DFT-HSE06 run on indium gallium zinc oxide InGaZnO4 [P2/m, No. 10], N–W defect pair (N_O–W_In), Ga and Zn ordered in rows, charge +1, spin 1/2, on the In site with 6 O at a mean 2.19 Å and the O site with 1 Ga and 3 In at a mean 2.15 Å, about Cs symmetry, nucleus: O with 1 Ga at 1.96 Å and 3 In at 2.18 to 2.22 Å, 4.09 Å from the atom with the most spin, mean of 2 alike (remark: sensitive to the k-mesh) finished: ¹⁷O A-tensor eigenvalue of smallest magnitude = -6.04 MHz, principal component of A(¹⁷O) with the second-largest magnitude = -6.15 MHz, ¹⁷O A-tensor eigenvalue of largest magnitude = -9.67 MHz, core spin-polarisation contribution to A_iso(¹⁷O) = 0.84 MHz
DFT-HSE06 run on β-Ga2O3 [C2/m], S on O's site next to a vacancy of Ga, charge 0, spin 1/2, on the Ga site with 4 O at a mean 1.84 Å and the O site with 3 Ga at a mean 1.87 Å, about C1 symmetry, nucleus: O with 1 S at 1.60 Å and 1 Ga at 2.02 Å, 1.6 Å from the atom with the most spin (remark: a lower, rearranged state exists) finished: ¹⁷O A-tensor eigenvalue of smallest magnitude = 0.27 MHz, principal component of A(¹⁷O) with the second-largest magnitude = -1.41 MHz, ¹⁷O A-tensor eigenvalue of largest magnitude = -64.1 MHz, core spin-polarisation contribution to A_iso(¹⁷O) = 16.9 MHz
DFT-HSE06 run on monoclinic ZrO2, C–N defect pair (C_O–N_O), charge 0, spin 1/2, on the O site with 4 Zr at a mean 2.21 Å and the O site with 3 Zr at a mean 2.09 Å, about C1 symmetry, nucleus: O with 3 Zr at 2.06 to 2.14 Å, 4.95 Å from the atom with the most spin (remark: this charge is never the stable one) finished: ¹⁷O A-tensor eigenvalue of smallest magnitude = -9.11 MHz, principal component of A(¹⁷O) with the second-largest magnitude = -9.21 MHz, ¹⁷O A-tensor eigenvalue of largest magnitude = -13.8 MHz, core spin-polarisation contribution to A_iso(¹⁷O) = 1.03 MHz
DFT-HSE06 run on zircon-type ZrSiO4, Al–Y defect pair (Al_Si–Y_Zr), charge -1, spin 1/2, about Cs symmetry, nucleus: O with 1 Al at 1.80 Å, 1 Zr at 2.28 Å and 1 Y at 2.30 Å, with the most spin finished: ¹⁷O A-tensor eigenvalue of smallest magnitude = 82.5 MHz, principal component of A(¹⁷O) with the second-largest magnitude = 85.4 MHz, ¹⁷O A-tensor eigenvalue of largest magnitude = -299 MHz, core spin-polarisation contribution to A_iso(¹⁷O) = 107 MHz
DFT-HSE06 run on cubic Y2O3 [Ia-3, No. 206], Hf-for-Y substitution (Hf_Y), charge 0, spin 1/2, on the Y site with 6 O at a mean 2.28 Å, about C1 symmetry, nucleus: O with 4 Y at 2.22 to 2.29 Å, 2.24 Å from the atom with the most spin finished: ¹⁷O A-tensor eigenvalue of smallest magnitude = -11.6 MHz, principal component of A(¹⁷O) with the second-largest magnitude = -12.0 MHz, ¹⁷O A-tensor eigenvalue of largest magnitude = -22.5 MHz, core spin-polarisation contribution to A_iso(¹⁷O) = 2.22 MHz
DFT-HSE06 run on hafnium zirconium oxide HfZrO4 [Pc, No. 7], Sr–vacancy defect pair (Sr_Hf–V_O), polar orthorhombic phase, Hf and Zr in alternate (001) planes, charge -1, spin 1/2, on the O site with 2 Hf and 1 Zr at a mean 2.11 Å, about C1 symmetry, nucleus: O with 2 Hf at 2.04 to 2.26 Å and 2 Zr at 2.15 to 2.27 Å, 5.48 Å from the atom with the most spin finished: ¹⁷O A-tensor eigenvalue of smallest magnitude = -7.81 MHz, principal component of A(¹⁷O) with the second-largest magnitude = -7.86 MHz, ¹⁷O A-tensor eigenvalue of largest magnitude = -12.0 MHz, core spin-polarisation contribution to A_iso(¹⁷O) = 0.91 MHz
DFT-HSE06 run on monoclinic HfO2 [P21/c], N on O's site next to Sr on Hf's site, charge +2, spin 1/2, on the O site with 3 Hf at a mean 2.08 Å, about C1 symmetry, nucleus: O with 1 N at 1.34 Å, 2 Hf at 2.14 to 2.36 Å and 1 Sr at 2.37 Å, 1.34 Å from the atom with the most spin finished: ¹⁷O A-tensor eigenvalue of smallest magnitude = 9.80 MHz, principal component of A(¹⁷O) with the second-largest magnitude = 12.2 MHz, ¹⁷O A-tensor eigenvalue of largest magnitude = -65.8 MHz, core spin-polarisation contribution to A_iso(¹⁷O) = 18.7 MHz
DFT-HSE06 run on sapphire (Al2O3), Co interstitial (Co_i), charge 0, spin 1/2, about C1 symmetry, nucleus: O with 4 Al at 1.89 to 2.00 Å, 2.37 Å from the atom with the most spin (remark: this charge is never the stable one) finished: ¹⁷O A-tensor eigenvalue of smallest magnitude = -21.1 MHz, principal component of A(¹⁷O) with the second-largest magnitude = -21.4 MHz, ¹⁷O A-tensor eigenvalue of largest magnitude = -33.6 MHz, core spin-polarisation contribution to A_iso(¹⁷O) = 2.35 MHz
DFT-HSE06 run on hexagonal La2O3 [P-3m1, No. 164], N–vacancy defect pair (N_O–V_La), charge -3, spin 1/2, on the O site with 6 La at a mean 2.73 Å, about C1 symmetry, nucleus: O with 4 La at 2.35 to 2.46 Å, 4.32 Å from the atom with the most spin finished: ¹⁷O A-tensor eigenvalue of smallest magnitude = -0.03 MHz, principal component of A(¹⁷O) with the second-largest magnitude = -0.32 MHz, ¹⁷O A-tensor eigenvalue of largest magnitude = -1.67 MHz, core spin-polarisation contribution to A_iso(¹⁷O) = 0.36 MHz
DFT-HSE06 run on zircon-type HfSiO4, F–N defect pair (F_O–N_O), charge +1, spin 1/2, about Cs symmetry, nucleus: O with 1 Si at 1.63 Å and 2 Hf at 2.11 to 2.29 Å, 2.76 Å from the atom with the most spin, mean of 2 alike finished: ¹⁷O A-tensor eigenvalue of smallest magnitude = -5.79 MHz, principal component of A(¹⁷O) with the second-largest magnitude = -5.91 MHz, ¹⁷O A-tensor eigenvalue of largest magnitude = -19.3 MHz, core spin-polarisation contribution to A_iso(¹⁷O) = 3.38 MHz
DFT-HSE06 run on tetragonal SrTiO3 [I4/mcm, No. 140], Na–Sc defect pair (Na_Sr–Sc_Ti), charge -1, spin 1/2, about C1 symmetry, nucleus: O with 2 Ti at 1.90 to 2.08 Å and 2 Sr at 2.64 to 2.67 Å, 2.6 Å from the atom with the most spin (remark: this charge is never the stable one; some of the distortion may be the host's own) finished: ¹⁷O A-tensor eigenvalue of smallest magnitude = 1.82 MHz, principal component of A(¹⁷O) with the second-largest magnitude = 2.20 MHz, ¹⁷O A-tensor eigenvalue of largest magnitude = -53.4 MHz, core spin-polarisation contribution to A_iso(¹⁷O) = 16.1 MHz
DFT-HSE06 run on MgO [Fm-3m], N on O's site next to interstitial H, charge +1, spin 1/2, about Cs symmetry, nucleus: O with 6 Mg at 2.05 to 2.12 Å, 2.99 Å from the atom with the most spin, mean of 2 alike finished: ¹⁷O A-tensor eigenvalue of smallest magnitude = 1.80 MHz, principal component of A(¹⁷O) with the second-largest magnitude = 1.85 MHz, ¹⁷O A-tensor eigenvalue of largest magnitude = -4.20 MHz, core spin-polarisation contribution to A_iso(¹⁷O) = 1.43 MHz
DFT-HSE06 run on quartz-type GeO2, Mg-for-Ge substitution (Mg_Ge), charge -1, spin 1/2, about C2 symmetry, nucleus: O with 1 Ge at 1.74 Å and 1 Mg at 1.96 Å, with the most spin, mean of 2 alike finished: ¹⁷O A-tensor eigenvalue of smallest magnitude = 36.3 MHz, principal component of A(¹⁷O) with the second-largest magnitude = 37.4 MHz, ¹⁷O A-tensor eigenvalue of largest magnitude = -189 MHz, core spin-polarisation contribution to A_iso(¹⁷O) = 64.4 MHz
DFT-HSE06 run on bixbyite In2O3 [Ia-3], Mg on In's site next to Mo on In's site, charge +1, spin 1/2, on the In site with 6 O at a mean 2.18 Å and the In site with 6 O at a mean 2.19 Å, about C1 symmetry, nucleus: O with 1 Mo at 1.94 Å and 3 In at 2.29 to 2.32 Å, 1.94 Å from the atom with the most spin finished: ¹⁷O A-tensor eigenvalue of smallest magnitude = 2.81 MHz, principal component of A(¹⁷O) with the second-largest magnitude = 4.66 MHz, ¹⁷O A-tensor eigenvalue of largest magnitude = -18.4 MHz, core spin-polarisation contribution to A_iso(¹⁷O) = 3.67 MHz
DFT-HSE06 run on sinoite (Si2N2O), B–N defect pair (B_Si–N_O), charge 0, spin 1, about C1 symmetry, nucleus: O with 2 Si at 1.62 to 1.63 Å, 4.86 Å from the atom with the most spin finished: ¹⁷O A-tensor eigenvalue of smallest magnitude = -1.44 MHz, principal component of A(¹⁷O) with the second-largest magnitude = -1.55 MHz, ¹⁷O A-tensor eigenvalue of largest magnitude = -2.62 MHz, core spin-polarisation contribution to A_iso(¹⁷O) = 0.24 MHz